{"formula": "Pb2ZrTiO6", "sg": "Imm2", "case": "+3% shear strain between [010] and [001]", "xc": "HSEsol", "calculated minimum direct band gap [eV]": 4.235}
{"formula": "GaAlN2", "sg": "P3m1", "case": "+2% biaxial strain in the (0001) plane", "xc": "GW (G0W0@PBE)", "calculated minimum direct band gap [eV]": 3.956}
{"formula": "Ga3AlO6", "sg": "Cm, no. 8", "case": "+1.5% strain applied along the [001] axis", "xc": "DFT (PBE)", "largest Ga–ligand distance in the first coordination shell [Å]": 2.135, "average Poisson strain [%]": -0.456}
{"formula": "orthorhombic SrCuO2", "case": "-0.5% (001) biaxial strain", "xc": "PET-OMAD-S (machine-learned potential)", "V/N [Å³/atom]": 13.9}